First-principles data

At the HSE06 on r²SCAN geometries level, a Zn atom (bonded to 4 O; 2.56 Å from the defect) at an O vacancy (charge +2; the missing O was bonded to 1 Ga and 2 Zn; nearest metals Zn at 1.9 Å, Ga at 2.2 Å, Zn at 2.6 Å, Ga at 3.2 Å and Ga at 3.9 Å) in amorphous Ga-Zn oxide (Ga:Zn = 1:2) (remark: such values missed their lab check; a learned potential made the glass; includes a lasting rearrangement of the glass) shows a C_Q(⁶⁷Zn) of -30.5 MHz.
According to DFT-r2SCAN, Mg on Si's site next to interstitial H in 4H-SiC (P63mc) (in its lowest form at each charge) (remark: not checked against measurements) has a lowest principal elastic dipole moment at charge -1 and E$_F$ = E$_v$ (positive sign: defect expands the lattice) of 10.7 eV, a middle principal elastic dipole moment at charge -1, Fermi level at VBM (sign convention: positive expands the crystal) of 14.9 eV and a largest principal elastic dipole component, q = -1, Fermi level referenced to and set at the VBM (positive sign for lattice dilation) of 17.5 eV.
At the DFT-r2SCAN level, anatase TiO2 (I41/amd) with Sb on 1.56% of the Ti sites (4.6×10²⁰ cm⁻³) (periodic array of neutral dopants, at the undoped r2SCAN lattice, no spin-orbit coupling) (remark: the same calculation in HSE06 missed its lab check) shows a calculated change in the gap between the host-like VBM and CBM on doping of 0.055 eV.
At the ωB97M-V/SMD//B3LYP-D4 level, Mo-O bond breaking by HF(aq) in MoO$_3$ modeled as a MoO$_2$(OH)-OMoO$_2$OH cluster (4 additional explicit water molecules, 1 M etchant, pathway in which the metal first binds the incoming group) (remark: this method missed its lab check; the metal has fewer neighbors than in many solids, so may react far more easily than its film; the metal may hold too few waters; ωB97M-V's barriers on metals are below measured ones; forms with a further bridge, which can be much lower, were left out) shows a contribution of the gas-phase electronic energy to Δ‡G at T = 25 °C of 93.6 kJ/mol, an implicit solvation term in ΔG‡ (25 °C) of -32.2 kJ/mol, a zero-point correction to the Gibbs free energy barrier at 25 °C of -8.0 kJ/mol, a thermal enthalpy correction to ΔG‡ (excluding ZPE) at 25 °C of -2.4 kJ/mol and a −TΔS‡ at 25 °C of 4.1 kJ/mol.
At the r²SCAN-D4//ωB97X-D3(BJ) level, the reactant-side complex (Si(OCH$_3$)$_3$(CH$_2$CH$_2$CH$_3$) + Si(OH)(OSiH$_3$)$_3$ → Si(OH)(OCH$_3$)$_2$(CH$_2$CH$_2$CH$_3$) + Si(OCH$_3$)(OSiH$_3$)$_3$, gas phase) (singlet; second reactant: a molecular model of a lone silanol; surface modeled: silica) (remark: not checked against measurements) shows a H − H(separated reactants) at 298 K of -53.2 kJ/mol.
At the DFT-r2SCAN level, Cr on Al's site in wurtzite AlN (P63mc) (net spin 4 μB at charge -1 and 5 μB at charge -2) shows a mass-weighted atomic displacement between the relaxed -1 and -2 charge states of 1.64 amu^½ Å and a largest shift in atomic position between the relaxed -1 and -2 charge states of 0.22 Å.
At the DFT-PBEsol level, an adsorbed W monomer on a pseudomorphic Rh double layer on Ru(0001) (remark: the added element's arrangement is assumed) shows a closest Rh separation at the diffusion saddle point (lowest-barrier hop) of 2.23 Å, a saddle-point height over the outermost atom of the clean surface, lowest-energy hopping path of 1.57 Å, a net Bader charge at the saddle point of the lowest-energy hopping path of 0.74 e and a magnitude of the adatom's Hirshfeld magnetic moment (spin only) at the easiest hop's transition state of 0.00 μB.
According to PBE0-D3(BJ)//ωB97X-D3(BJ), the gas-phase complex formed between NbBr5 and (CH3)2NNH2 before protolysis releases HBr and leaves Nb(CH3N(CH3)NH)Br4 (multiplicity = 1) (remark: not checked against measurements) has a H − H(separated reactants) at 298 K of -101.1 kJ/mol.
At the ωB97M-V/SMD//B3LYP-D4 level, In-N bond breaking by HCl(aq) in InN modeled as an InF$_2$(H$_2$O)-NHIn(OH)$_2$(H$_2$O) cluster (explicit solvation by 3 extra waters, 1 molar etchant in preassociated form, bond from metal to entering group formed first) (remark: this method missed its lab check; the metal has fewer neighbors than in many solids, so may react far more easily than its film; the metal may hold too few waters; ωB97M-V's barriers on metals are below measured ones; forms with a further bridge, which can be much lower, were left out) shows an overall free-energy barrier ΔG‡ (25 °C, largest climb from the reactants or any earlier minimum) of 75.6 kJ/mol and a log10 of the reaction rate per bond in 1/s from the Eyring equation at 25 °C with the preassociated etchant complex at 1 M of -0.5.
According to detailed balance with unit sticking on rev-vdW-DF2, Al(iPr-amd)Cl2 adsorbed on Al/Cu-terminated θ-CuAl2(101) (iPr-amd: N,N'-diisopropylacetamidinate) (remark: this method missed its lab check on binding energies) has a desorption rate constant at 200 °C, log10(k/s⁻¹) of 8.3, a desorption rate constant at 300 °C, log10(k/s⁻¹) of 10.2 and a desorption rate constant at 400 °C, log10(k/s⁻¹) of 11.6.
According to HSE06 ΔSCF on r²SCAN+rVV10 geometries, a V atom (in C3H8O2V; bonded to 2 O and H, and to O of the surface) of the adsorbed product of the step O-VO(OiPr)2* → O-VHO(OiPr)* + Me2C=O (earlier: VO(OiPr)3 binds at O-H and loses OiPr as iPrOH) on α-cristobalite SiO$_2$(101) surface with 4.9 single silanol groups per nm² (surface coverage 0.61 nm⁻²) (remark: its lab check passed, but had no case like this; its calibration, in a metal, may not carry over; the product may have lower forms; less sure, as electrons probably drifted into a level that the hole pulls down; less sure for a transition metal in a compound) has a V 2p3/2 binding energy (referenced to the vacuum level of the adsorbate-free surface, calibrated to one measured line) of 522.73 eV.
According to RPBE on r²SCAN geometries, vacancy-mediated migration of Hf in iridium monosilicide (Pnma) (Ir sublattice, paired with V_Ir, lattice parameters b < a < c) (remark: not checked against measurements; activation energies built on it missed their lab check) has an energy barrier for migration parallel to [010] of 2.54 eV, an upper bound on the 3D migration barrier of 3.16 eV and a highest transition-state energy among the impurity hops, referenced to the ground-state impurity–vacancy complex of 2.53 eV.
At the r²SCAN+rVV10//rev-vdW-DF2 level, the reaction Si3H8* → SiH3SiH2* + SiH3* on Si-terminated PtSi(011) (axes b < a < c) precovered with 4.4 PF3 per nm² (A = 1.58 nm²) (remark: the same calculation in rev-vdW-DF2 missed its lab check on clean surfaces' barriers; the surface itself rearranges; the layer rearranges into a higher form than its reference, and a lower one may exist; an adsorbed state may be short-lived; the layer rearranges into a lower form than its reference; the layer has a lower arrangement that the search missed; the search may have missed a lower arrangement of the layer; only an estimate, as no saddle converged) shows an E$_a$,rev (from separately adsorbed products) of 0.96 eV.
According to DD-r²SCAN, the Ti–N complex (Ti$_\text{In}$–N$_\text{O}$) in bixbyite diindium trioxide (Ia$\bar{3}$) (most stable geometry for each charge state) (remark: not checked against measurements) has a transition level ε(3+/2+) measured from the VBM of 1.48 eV, a pressure coefficient of ε(+3/+2) − E$_V$ of -37 meV/GPa and a pressure coefficient of E$_C$ − ε(+3/+2) of 73 meV/GPa.
According to DFT-HSE06, Al on Y's site next to interstitial O in cubic Y2O3 (Ia-3) (in its lowest form at each charge) (remark: not checked against measurements) has a transition level ε(2+/0) measured from the VBM of 1.01 eV, a pressure coefficient of ε(+2/0) − E$_V$ of -12 meV/GPa and a pressure coefficient of E$_C$ − ε(+2/0) of 40 meV/GPa.
According to transition-state theory on r²SCAN+rVV10 with PBEsol's prefactor, a single Ta adatom on Pt(111) under 3% of biaxial tension (remark: not checked against measurements; the slab's magnetism may be an artefact) has a hopping rate per path in the easiest direction at 25 °C of 130000 s⁻¹, a hopping rate per path in the easiest direction at 100 °C of 4.1e+06 s⁻¹, a hopping rate per path in the easiest direction at 250 °C of 2e+08 s⁻¹ and a hopping rate per path in the easiest direction at 400 °C of 1.8e+09 s⁻¹.
According to HSE06 (partly with r²SCAN force constants) + T-matrix and Boltzmann transport, substitutional Hf on the B site (Hf$_\text{B}$) in c-boron monoarsenide (1×10²⁰ cm⁻³ defects in the -1 charge state, Hf displaced on relaxation into an interstitial–vacancy-like pair, without phonon–carrier scattering) (remark: the same calculation in r2SCAN missed its lab check on dopants that give free carriers; rough, as its electronic state depends on the k-points; rough, as a distortion around the defect is nearly unstable) has a mode-averaged phonon-defect scattering rate at 1.5 THz with only the interatomic force constants (IFCs) perturbed of 33 ns⁻¹, a mode-averaged phonon-defect scattering rate at 2 THz with only the interatomic force constants (IFCs) perturbed of 330 ns⁻¹, a mode-averaged phonon-defect scattering rate at 3 THz with only the interatomic force constants (IFCs) perturbed of 190 ns⁻¹, a mode-averaged phonon-defect scattering rate at 4 THz with only the interatomic force constants (IFCs) perturbed of 200 ns⁻¹, a mode-averaged phonon-defect scattering rate at 6 THz with only the interatomic force constants (IFCs) perturbed of 170 ns⁻¹ and a mode-averaged phonon-defect scattering rate at 8 THz with only the interatomic force constants (IFCs) perturbed of 160 ns⁻¹.
At the harmonic transition-state theory on RPBE//rev-vdW-DF2 level, the reaction H2* + Cl* → HCl* + H* on Ni-terminated δ-Ni2Si(100) (axes b < a < c) precovered with 5.7 Cl per nm² (A = 1.05 nm²) shows a base-10 logarithm of the per-site forward rate constant in s⁻¹ at 200 °C and unit coverages of 3.1, a base-10 logarithm of the per-site forward rate constant in s⁻¹ at 300 °C and unit coverages of 4.7 and a base-10 logarithm of the per-site forward rate constant in s⁻¹ at 400 °C and unit coverages of 5.9.
According to r²SCAN+rVV10, a H adatom on Re(0001) has a closest Re separation at the diffusion saddle point (lowest-barrier hop) of 1.84 Å, a saddle-point height over the outermost atom of the clean surface, lowest-energy hopping path of 1.25 Å, a net Bader charge at the saddle point of the lowest-energy hopping path of -0.35 e and a magnitude of the adatom's Hirshfeld magnetic moment (spin only) at the easiest hop's transition state of 0.00 μB.
At the DFT-r2SCAN level, interstitial Ti (Ti$_\text{i}$) in Nb$_4$N$_3$ (I4/mmm) shows a QTAIM atomic charge q(Ti) of 0.87 e, a Ti magnetic moment of 0 μB, a V$_{rel}$ of 15.9 Å3, a d$_{min}$(Ti-N) of 2.18 Å and a d$_{min}$(Ti-Nb) of 2.29 Å.
According to rev-vdW-DF2, an ordered monolayer of the thiol C18H38S (R-SH → RS* + H*, R = octadecyl, H* on a surface anion) on adsorbate-free β-phase Ga$_2$O$_3$(010) (coverage 1.46 molecules nm⁻², 1 per surface cell) (remark: not checked against measurements; the uncoated surface has a lower, rebuilt form; includes a rearrangement of the surface) has a reaction energy per molecule relative to the uncoated surface and gas-phase molecules (negative = favorable) of -4.16 eV and an area-normalized reaction energy with respect to the uncoated substrate and the vapor (negative values favorable) of -6.1 eV/nm².
According to RPBE ΔSCF on r²SCAN+rVV10 geometries, a surface O atom (bonded to 2 Ir, and to C of the adsorbate; 0.4 Å above the adsorbate-free surface's top heavy atom) beside intact adsorbed CpH on Ir(111), with a quarter layer of O in fcc hollows (2×2) (coverage 0.98 per nm²) (remark: its lab check passed, but had no case like this; a bond of the surface opens) has a BE(O 1s) relative to the Fermi edge with single-line experimental calibration of 530.51 eV.
At the scalar-relativistic r²SCAN level, an isolated pair of neutral Os and Ir atoms (lowest electronic state found, spin-unrestricted) shows a spin-squared expectation value ⟨S²⟩ at 1 Å of 8.76, a spin-squared expectation value ⟨S²⟩ at 1.1 Å of 3.76, a spin-squared expectation value ⟨S²⟩ at 1.2 Å of 3.76, a spin-squared expectation value ⟨S²⟩ at 1.3 Å of 0.75, a spin-squared expectation value ⟨S²⟩ at 1.4 Å of 0.76 and a spin-squared expectation value ⟨S²⟩ at 1.5 Å of 0.76.
At the PBEsol on HSE06 geometries level, an O vacancy (charge +2; 0.8 Å into the monoclinic HfO2 from the interface; nearest its centre are Hf at 2.1 Å, O at 2.3 Å and Hf at 2.4 Å) in a stack of m-HfO$_2$(001) on a-SiO$_2$ (remark: atoms' shifts narrowly missed their lab check; one small model of the interface) shows an initial-state Hf 4f BE with the defect minus that without it, for one atom 2.1 Å from the defect center of 1.45 eV, an initial-state O 1s BE with the defect minus that without it, for one atom 2.3 Å from the defect center of 0.90 eV, an initial-state Hf 4f BE with the defect minus that without it, for one atom 2.4 Å from the defect center of 0.94 eV, an initial-state O 1s BE with the defect minus that without it, for one atom 2.5 Å from the defect center of 0.86 eV, a change in O 1s binding energy on introducing the defect (initial-state model, single atom, lower in value of 2 kinds of site 2.8 Å from the defect centre) of 0.66 eV and an initial-state O 1s BE shift due to the defect for the atom with the higher of 2 distinct values 2.8 Å from its center of 0.74 eV.
According to DFT-r2SCAN, an O atom (bonded to 1 Ga and 2 Zn; 2.79 Å from the defect) at an O vacancy holding one H (charge -1; as H on metal; the missing O was bonded to 2 Ga and 2 Zn; nearest metals Ga at 1.7 Å, Zn at 2.1 Å, Ga at 2.3 Å, Zn at 2.4 Å and Zn at 2.8 Å) in amorphous Ga-Zn mixed oxide with a molar Ga-to-Zn ratio of 1:1 (remark: such values missed their lab check; a learned potential made the glass; it may ionize in a larger cell; metals trap two of the electrons) has a ¹⁷O quadrupole coupling constant (C_Q) of 5.06 MHz and a quadrupole asymmetry parameter η of 0.56.
According to DFT-r2SCAN, a V_O+2H defect near the interface of Al$_2$O$_3$ on GaAs(001) with an Ga-terminated surface (0.1 Å into the amorphous Al2O3 from interface 1, the upper cation-terminated (001) face of GaAs against Al2O3) (remark: one site in one model; includes a wider rearrangement of the stack; not checked against measurements) has a −ΔE for the capture of 2 free H atoms, with q = +1 before and after capture of 3.76 eV, a −ΔE for the capture of 2 free H atoms, with q = 0 before and after capture of 4.73 eV and a −ΔE for the capture of 2 free H atoms, with q = -2 before and after capture of 5.38 eV.
According to r²SCAN+rVV10, interstitial Ta (Ta$_\text{i}$) in diarsenic triselenide (C2/m) (remark: the guest may have taken a host atom's site) has a minimum Ta–Se interatomic distance in charge state +5 of 2.51 Å.
At the PBEsol on HSE06 geometries level, the O–N complex (O$_\text{P}$–N$_\text{P}$) in 3C-gallium monophosphide (charge 0, spin 1/2, about Cs symmetry, nucleus: P with 4 Ga at 2.35 to 2.38 Å, 5.51 Å from the atom with the most spin) (remark: the isotropic part lacks core polarization; in a test radical the isotropic part was over 25% off the all-electron value) shows an A$_{iso}$(³¹P) of 47.5 MHz and an anisotropic part of the ³¹P hyperfine tensor, (A∥ − a$_{iso}$)/2 of 4.20 MHz.
At the DFT-r2SCAN level, Mg on Ga's site at the Sb core of the 30° Shockley partial in GaSb (F-43m) (Burgers vector 1/6⟨112⟩, line along ⟨110⟩, glide plane (111), core structure: glide set, with its core atoms paired along the line, one defect per 17.3 Å of line) shows a nearest-neighbor distance of Mg in bulk, q = -1 of 2.74 Å and a Löwdin partial charge of Mg in the bulk for the -1 charge state of 1.35 e.
At the DD-r²SCAN level, the vacancy–Ca complex (V$_\text{O}$–Ca$_\text{La}$) in rhombohedral lanthanum aluminium oxide (most stable geometry for each charge state) (remark: rough, as the host's stress is far from linear; the pair may not be bound; its two charges lie on unlike sites or axes; not checked against measurements) shows a pressure coefficient of ε(0/-1) − E$_V$ of 0 meV/GPa and a pressure coefficient of E$_C$ − ε(0/-1) of -8 meV/GPa.
At the DFT (LDA) level, rutile TiO2 with 3 V for Ti and 1 Li for Ti in 16 formula units (lowest arrangement found, stress-free, space group Cm, the ideal rutile cell's axes a ≤ b) (remark: the same calculation in PBEsol on the r2SCAN+rVV10 structure missed its lab check) shows an ε$_∞$ along a of 7.30, a high-frequency relative permittivity ε$_∞$ in the b direction of 7.30 and an optical dielectric constant along the c axis of 8.39.
According to LAK on r²SCAN geometries, Si$_3$Ge:Be (P-4m2, [Be] = 7.5×10²⁰ cm⁻³, 6.25% of Ge sites) (ordered alloy supercell, periodic charge-neutral doping, pristine r2SCAN lattice constants, SOC not included) (remark: not checked against measurements) has a Γ→Z conduction valley energy at fraction 0.33 relative to the conduction band edge (undoped host) of 0.156 eV and a Δ(E$_{valley}$ − E$_{CBM}$) on doping for the conduction valley at fraction 0.33 from Γ toward Z of -0.022 eV.